[r²SCAN+U] Cr1 Li2 O8 V3 (space group C2/c, no. 15): saturation magnetization = 0.083 T
[r²SCAN+rVV10] Fr1 Np1 Te2 (space group P6_3/mmc, no. 194): saturation magnetization = 0.28 T
[r²SCAN+rVV10] I12 Ru1 Y7 (space group R-3, no. 148): saturation magnetization = 0.016 T, spin polarization ratio at the Fermi level = -54 %
[r²SCAN+rVV10] Mg1 Pu2 S6 Tl3 (space group C2/m, no. 12): saturation magnetization = 0.35 T, spin polarization ratio at the Fermi level = 100 %
[r2SCAN meta-GGA] Ir3 Mg2 Sn1 (space group R-3m, no. 166): saturation magnetization = 0.086 T, spin polarization ratio at the Fermi level = -15 %
[r2SCAN meta-GGA] Ni9 Zn2 Zr1 (space group R-3m, no. 166): saturation magnetization = 0.23 T, spin polarization ratio at the Fermi level = -53 %
[r2SCAN meta-GGA] Fe1 Pd1 Pt2 (space group R3m, no. 160): saturation magnetization = 0.83 T, spin polarization ratio at the Fermi level = -49 %
[r²SCAN+rVV10] Cu1 Mn1 Rb2 Se4 (space group Fddd, no. 70): saturation magnetization = 0.10 T
[r2SCAN meta-GGA] Co4 Ni4 Pt5 (space group I4/m, no. 87): saturation magnetization = 0.93 T, spin polarization ratio at the Fermi level = -61 %
[r2SCAN meta-GGA] Co2NiRh3 (space group Cmmm): saturation magnetization = 1.21 T, spin polarization ratio at the Fermi level = -54 %
[r²SCAN+U+rVV10] Cs3KCr2Br9 (space group P-3m1): saturation magnetization = 0.17 T
[r²SCAN+U+rVV10] Cs2NaNiBr6 (space group P-3m1): saturation magnetization = 0.037 T, spin polarization ratio at the Fermi level = 96 %